As2MgO6 in C2/m, No. 12, on the lattice of MgV2O6 by DFT (PBEsol) -> lowest optical phonon at the zone centre (negative if imaginary) 96.04 cm⁻¹, mean electronic relative permittivity 3.635, long-wavelength refractive index (mean over directions) 1.907
BaBiAs in P21/m by mBEEF (remark: doubtful) -> density of states within about 0.2 eV of the Fermi level 0.319 states/eV per atom
LiS2Sc in P-3m1, No. 164 by rSCAN -> formation energy -2.03 eV/atom
CoRhTa10 in I4/mmm, No. 139 by DFT (r2SCAN) -> calculated band gap 0.00 eV